First-principles data

Within r2SCAN+rVV10, a surface O atom (bonded to 4 Zn; 1.7 Å below the adsorbate-free surface's top heavy atom) beside reacted XeF2 (split into FXe (on O) and F (on Zn)) on fluorinated hexagonal (wurtzite) ZnO(101̄0) with a surface F density of 11.9 nm⁻² (coverage = 0.75/nm2) (remark: the surface is metastable, as it has a lower form; other products may be lower) is found to have a d_min(O–Zn) of 1.87 angstrom and a maximum O–Zn bond length of 2.19 angstrom.